r2SCAN+rVV10 predicts that a cubic GaN (100) slab model (rock salt, Fm-3m, 8 cation layers, no substrate) (before adsorption) (remark: the same calculation in HSE06 missed its lab check; the k-mesh can miss a band edge) has a mean bulk-based ionization potential (IP) of the top and bottom surfaces of 4.88 eV.

HSE06-D3(BJ)//r2SCAN+rVV10 with a CCSD(T) cluster correction predicts that the reaction H(g) + Cl* → HCl(g) (abstraction by a radical) at a surface Si atom on chlorine-terminated Si(001)-2×1 surface, in-plane strain +1.5% (positive = tensile) (A = 2.44 nm² per surface cell) (remark: r2SCAN+rVV10 missed its lab check on barriers) has a ΔE‡ (from the adsorbed state) of 0.51 eV, a TS energy vs. separated reactants of 0.50 eV, a barrier for the back reaction of the adsorbed products of 1.01 eV and an overall energy barrier including desorption (largest rise from any state to a later one) of 0.51 eV.

r2SCAN on r2SCAN+rVV10 geometries gives a C atom (bonded to 3 H and Si; one of 3 alike) of intact adsorbed SiMe3(NEt2) on dehydrated amorphous SiO2 surface exposing strained silicon atoms and bearing 1.4 free OH groups per square nanometer (θ = 0.69 nm⁻²) (remark: one small patch, and a learned potential made the glass; the surface is metastable, as it has a lower form) a ground-state partial charge on C from Bader analysis of -0.77 e, a Bader charge of C with the core hole (hole charge included) of -1.43 e, a Bader electron gain ΔN of the adsorbate in response to core ionization (overestimates the transferred charge) of 0.08 and a range of initial-state C 1s core-level shifts among like atoms (max − min) of 0.30 eV.

HSE predicts that D022 TaPd3 in I4/mmm (r2SCAN structure) has a resistivity–mean free path product for transport along a, constant-λ approximation of 13.6 ×10⁻¹⁶ Ω m², a product of bulk resistivity and electron mean free path for current along c, with constant mean free path of 19.1 ×10⁻¹⁶ Ω m² and a ρλ (constant λ, from direction-averaged σ) of 15.0 ×10⁻¹⁶ Ω m².

HSE predicts that an iron-for-silicon substitution in beta-trisilicon tetranitride (charge 0, spin 2, about Cs symmetry, nucleus: N with 2 Si at 1.70 to 1.71 Å and 1 Fe at 1.86 Å, 1.86 Å from the atom with the most spin, mean of 2 alike) (remark: the ground state is unsure) has a nitrogen-14 hyperfine interaction tensor eigenvalue closest to zero of 3.87 MHz, a ¹⁴N principal hyperfine coupling constant (middle by magnitude) of 4.98 MHz, a ¹⁴N hyperfine A-tensor eigenvalue with the largest absolute value of 8.75 MHz and a core-polarization correction to the ¹⁴N Fermi-contact hyperfine coupling of -1.51 MHz.

HSE06 ΔSCF on r2SCAN geometries predicts that an O atom (neighbours Ga at 1.84 Å (which has 4 O), In at 2.12 Å (5 O), In at 2.16 Å (5 O); 3.27 Å from the defect) at an O vacancy holding one H (charge -1; as H on metal; the missing O was bonded to 3 In and 1 Ga; nearest metals Ga at 1.5 Å, Zn at 1.9 Å, Ga at 2.2 Å, Zn at 3.2 Å and Ga at 3.3 Å) in InGaZnO4 in the amorphous state (remark: not checked against measurements; a learned potential made the glass; metals trap two of the electrons, and in HSE06 such forms are almost never as stable as charge +1; without the cell's charged background, about 0.2 eV higher per unit of positive charge) has an O 1s core-level binding energy shift relative to the O average in the defect-free film of -0.06 eV.

r²SCAN predicts that an O atom (bonded to 2 In and 2 Zn; to 3 In and 2 Zn without the defect; 3.24 Å from the defect) at an O vacancy (charge +2; the missing O was bonded to 1 In, 1 Ga and 2 Zn; nearest metals Zn at 2.0 Å, Zn at 2.3 Å, In at 2.6 Å, Ga at 2.9 Å and Ga at 3.2 Å) in In-Ga-Zn oxide (amorphous, 5:1:3 metal atomic ratio) (remark: not checked against measurements; a learned potential made the glass; includes a lasting rearrangement of the glass; without the cell's charged background, about 0.2 eV higher per unit of positive charge; with the core hole its sign may differ) has an O 1s XPS binding energy shift (initial-state approximation) referenced to the mean of all O sites in the defect-free film of 0.19 eV and a defect-induced initial-state shift in the O 1s binding energy of the same atom of -0.13 eV.

PBE0-D3(BJ) gives the gas-phase reaction SiF3(OMe) → SiF2(OMe) + F a bond dissociation enthalpy at 298 K of 655.7 kJ/mol and a ΔrS(298 K, 1 bar) of 153 J/(mol K).

PBE0-D3(BJ) on r2SCAN+rVV10 geometries predicts that the reaction Si-N + NH3 → Si-NH2 + H-N of one molecule with one Si-N bond in amorphous SiOCN with 11% H (modelled as Si40O40N18C10H14) (at one 1.77 Å bond picked as typical, with the attacked Si bonded to 1 O, 2 N and 1 C, and the leaving N to 3 Si at angles of 107° and 122° to the bond) (remark: barely checked against measurements; the glass is a bond-switching model; other bonds change too; probably about 0.2 eV too low, to judge by coupled cluster on molecules; includes the molecule's move from another atom, where it may react more easily; leaves out any barrier to the bond's final parting) has an activation barrier ΔE‡ referenced to the molecule's most stable precursor state at the bond of 1.97 eV.

r2SCAN+rVV10//rev-vdW-DF2 predicts that the reaction dmap* → CH3N(CH3)CH2C(CH3)O* + H* on Ni/Si-terminated NiSi(111) precovered with 10.4 O per nm² (1.16 nm² cell, dmap: 1-dimethylamino-2-propoxide) (remark: the same calculation in rev-vdW-DF2 missed its lab check on clean surfaces' barriers; the surface itself rearranges; the layer rearranges into a lower form than its reference; the layer has a lower arrangement that the search missed; the search may have missed a lower arrangement of the layer; may include a further rebuilding of the surface) has an activation energy of the reverse reaction from the separately adsorbed products of 1.94 eV.

rev-vdW-DF2 predicts that SiHI adsorbed on Mo(110) (remark: some starts fell apart, so it may be short-lived) has a shortest Si–Mo bond length between adsorbate and surface of 2.46 Å, a shortest H–Mo bond length between adsorbate and surface of 1.84 Å, an intra-adsorbate Si–H bond length of 1.71 Å and an intra-adsorbate Si–I bond length of 2.47 Å.

r2SCAN-D4//ωB97X-D3(BJ) gives the gas-phase dissociative ionization e⁻ + MeN=CH2 → CH3NCH + H⁺ + 2 e⁻ (parent molecule: N-methylmethanimine) a 0 K thermochemical threshold energy of 17.54 eV.

r2SCAN+rVV10 predicts that COS/fluorinated α-Al2O3(0001) (15.3 bridging F nm⁻²) (not dissociated, surface concentration 0.73E14 cm-2) has a deformation energy of the surface of 0.00 eV, a molecular deformation energy on adsorption of 0.00 eV, an adsorbate-surface interaction energy relative to the deformed fragments of -0.20 eV, a nonlocal correlation contribution to the adsorption energy (dispersion) of -0.14 eV, a change in zero-point vibrational energy on adsorption of 0.01 eV and a highest harmonic vibrational frequency of the adsorbate of 2110 cm^-1.

r2SCAN+rVV10 gives Y-doped 180° (100) domain wall (Y on the Hf site) in the polar orthorhombic Pca2_1 phase of Hf0.5Zr0.5O2 (same tetragonal pattern in both domains, no polar-layer offset, cation species alternating by plane along [001], defect charge -1, site (0, 0, 0) of the nonpolar parent cell, wall area per defect 51 Å², wall moving by the shift-inside path (O stays within its cation tetrahedron)) (remark: not checked against measurements; depends on the cell's width) a domain-wall motion barrier without the defect, for the same wall area of 0.281 eV.

r²SCAN predicts that a chromium-for-hafnium substitution in monoclinic hafnium(IV) oxide (M_tot = 2 μ_B at q = 0, M_tot = 3 μ_B at q = -1) (remark: the host also self-traps holes; such energies were too low in their lab check) has a vertical emission energy for radiative capture of a hole by the defect in charge state -1 of 0.25 eV and an optical ionization energy (vertical) for hole detrapping from charge 0 of 2.23 eV.

PBEsol ΔSCF on HSE06 geometries gives an O atom (bonded to 1 Si at 1.62 Å and 2 Hf at 2.12 to 2.23 Å; at the interface) in a stack of m-HfO2(001) on a-SiO2 (remark: atoms' shifts narrowly missed their lab check; one small model of the interface) an O 1s core-level shift relative to the mean binding energy inside the monoclinic HfO2 of 0.58 eV, an initial-state part of the O 1s shift (relative to the mean line inside the monoclinic HfO2) of -0.11 eV and a final-state (screening) part of the O 1s shift (relative to the mean line inside the monoclinic HfO2) of 0.69 eV.

GGA-PBEsol gives silicon replacing aluminum at a Σ9 (221)/[1-10] symmetrical tilt grain boundary in NiAl with the CsCl structure (solute coverage 1.35 atoms/nm²) (remark: not checked against measurements; a lower structure may exist) a segregation energy relative to the equivalent site in bulk NiAl (negative if bound), most stable site of -0.38 eV.

RPBE//rev-vdW-DF2 predicts that the reaction Si2H6* + I* → SiH3SiH2* + HI* on Si-terminated TaSi2(10-12) precovered with 6.5 I per nm² (in-plane cell area 1.53 nm²) (remark: the barrier may be too high, as the path starts above the reactants' lowest state; the surface itself rearranges; the layer rearranges into a higher form than its reference, and a lower one may exist; the search may have missed a lower arrangement of the layer; the clean surface was searched harder than the layer; only an estimate, as no saddle converged; it binds differently on the clean surface) has a TS energy shift, covered minus clean surface, gas-referenced of 4.66 eV.

RPBE ΔSCF on r2SCAN+rVV10 geometries gives a surface Rh atom (bonded to H and 9 Rh, and to Si of the adsorbate; 0.1 Å above the adsorbate-free surface's top heavy atom; one of 2 alike) beside reacted SiH3 (split into SiH (on Rh) and 2 × H (on Rh)) on adsorbate-free Rh(111) (θ = 1.01 nm⁻²) (remark: its lab check passed, but had no case like this; other products may be lower) a Rh 3d5/2 core-electron binding energy (CEBE) from EF on a scale anchored to one measured line of 307.02 eV and a ΔBE(Rh 3d5/2) vs. the substrate peak of -0.20 eV.

ωB97X-D3(BJ) predicts that the gas-phase ligand-exchange reaction NbCl5 + Al(C2H5)3 → Nb(C2H5)Cl4 + Al(C2H5)2Cl has a reaction entropy ΔSr (298 K, 1 bar) of 10.3 J/(mol K) and a reaction zero-point energy change ΔE_ZPE of 3.9 kJ/mol.

PBE0-D3(BJ) gives gaseous SiF3(OPh) a Si-F internuclear separation (center-ligand) of 1.570 Å, a Si-O internuclear separation (center-ligand) of 1.603 Å, a partial charge on the central Si from IAO population analysis of 2.08 e and a Bader partial charge on the Si centre of 3.33 e.

LDA gives t-phase Hf0.75Zr0.25O2 (P42/nmc) with 6.25% Ga (cation-site basis) and 1.56% compensating O vacancies (O-site basis) (0 GPa, Hf23Zr7Ga2O63 quasirandom supercell, single configuration) (remark: not checked against measurements; the tetragonal cell is distorted, and is tetragonal only on average) a shortest pseudocubic lattice parameter of 5.016 Å, a middle pseudocubic lattice parameter of 5.032 Å and a pseudocubic long-axis length of 5.118 Å.

GGA-PBEsol predicts that wurtzite AlN with Lu on 8.33% of the cation sites ((0001) film at +2% biaxial strain, one quasi-random Al44Lu4N48 cell) (remark: the same calculation in r2SCAN+rVV10 missed its lab check) has a high-frequency relative permittivity ε∞ perpendicular to c of 4.85 and an ε∞ (E ∥ c) of 5.07.

RPBE ΔSCF on r2SCAN+rVV10 geometries gives a Cl atom (in Cl2Si; bonded to Si, and to Ru of the surface) of reacted SiHCl3 (split into Cl2Si (on Ru), H (on Ru) and Cl (on Ru)) on adsorbate-free Ru(0001) (θ = 0.99 nm⁻²) (remark: its lab check passed, but had no case like this; other products may be lower) a Cl 2p3/2 core-electron binding energy (CEBE) from EF on a scale anchored to one measured line of 198.80 eV.